First-principles data

r2SCAN+U predicts that BaEu2NiO5 (Immm) has an E_f of -2.7 eV per atom. DFT (r2SCAN) predicts that TaURbO6 (Imma) has an E_f of -3.1 eV per atom. DFT (r2SCAN) predicts that Al4AuPtY2 (Amm2) has an E_f of -0.9 eV per atom. r2SCAN+rVV10 predicts that AuAgTe2Se2 (P2/c) has an E_f of -0.1 eV per atom. r2SCAN+rVV10 gives Ga2HgBr6 (C2/c) an E_f of -0.8 eV per atom. DFT (r2SCAN) predicts that NpLa3Rb3O8 (R-3m) has an E_f of -3.0 eV per atom. DFT (r2SCAN) predicts that Pt2Sr7Na3 (Cmmm) has an E_f of -0.4 eV per atom. DFT (r2SCAN) predicts that Hf6ZrIn (Amm2) has an E_f of -0.1 eV per atom. r2SCAN+rVV10 gives C4H12N18O4Zn (P2_1/c) an E_f of -0.2 eV per atom. DFT (r2SCAN) predicts that PtNb6Ti2 (C2/m) has an E_f of -0.2 eV per atom. r2SCAN+rVV10 predicts that In2Rb3CsBr6 (C2/m) has an E_f of -1.5 eV per atom. DFT (r2SCAN) predicts that Zn3BaCs2F12 (R-3m) has an E_f of -2.7 eV per atom.